Calculated properties

Cu$_3$BiSe$_4$ [I$\bar{4}$2m, No. 121] by DFT-PBEsol -> DOS near E$_F$ (about ±0.4 eV) 0.557 states/eV per atom
YRu2GeP [I4mm] by rev-vdW-DF2 -> DOS near E$_F$ (about ±0.4 eV) 0.381 states/eV per atom
ScAgZn$_2$ [Fm$\bar{3}$m, No. 225] by DFT (LDA) -> DOS near E$_F$ (about ±0.4 eV) 0.390 states/eV per atom
CaScCu$_2$Ge$_2$ [P$\bar{3}$m1, No. 164] by MS1 -> DOS near E$_F$ (about ±0.4 eV) 0.339 states/eV per atom
InAl3B4As8 [Cm] by DFT (r2SCAN) -> DOS near E$_F$ (about ±0.4 eV) 0.056 states/eV per atom
WMn$_2$Ga [Fm$\bar{3}$m, No. 225], neutral Ga vacancy, 32 atoms per supercell by DFT-PBEsol -> DOS near E$_F$ (about ±0.4 eV) 0.752 states/eV per atom, spin polarization P close to the Fermi level -58.36 %, cell spin magnetic moment 10.55 μ_B, max. atomic spin moment m$_s$ 1.226 μ_B
Al$_5$Si [P31m, No. 157] by optB88-vdW -> DOS near E$_F$ (about ±0.4 eV) 0.432 states/eV per atom
NbCr4Ga [F-43m], Si substituting for Ga, 1 in 4 by r²SCAN+rVV10 -> DOS near E$_F$ (about ±0.4 eV) 0.545 states/eV per atom
Ba$_3$Pt$_7$Ga$_2$ [C2/m, No. 12] by rev-vdW-DF2 -> DOS near E$_F$ (about ±0.4 eV) 0.391 states/eV per atom
Zn4Ga5Al2 [C2/m] by DFT (LDA) -> DOS near E$_F$ (about ±0.4 eV) 0.340 states/eV per atom
BaInP [Pnma, No. 62], Se on the P site, substitution level 1/8 by DFT-PBEsol -> DOS near E$_F$ (about ±0.4 eV) 0.297 states/eV per atom
Au$_4$AgCu$_2$Sn$_5$ [P3m1, No. 156] by hybrid DFT (HSE06) -> DOS near E$_F$ (about ±0.4 eV) 0.320 states/eV per atom
Y$_8$GeP$_3$Te$_4$ [R$\bar{3}$m, No. 166], neutral Y interstitial, 32 atoms per supercell by DFT-PBEsol -> DOS near E$_F$ (about ±0.4 eV) 0.412 states/eV per atom
V$_2$ZnN [R$\bar{3}$m, No. 166] by DFT (r2SCAN) -> DOS near E$_F$ (about ±0.4 eV) 0.674 states/eV per atom
RbCoO$_6$I [P312, No. 149], neutral H in an interstitial position, 27 atoms per supercell by DFT (r2SCAN) -> DOS near E$_F$ (about ±0.4 eV) 0.216 states/eV per atom, spin polarization P close to the Fermi level -36.64 %, cell spin magnetic moment 2 μ_B, max. atomic spin moment m$_s$ 0.776 μ_B
Ca2GaAl [Cmcm] by hybrid DFT (HSE06) -> DOS near E$_F$ (about ±0.4 eV) 0.459 states/eV per atom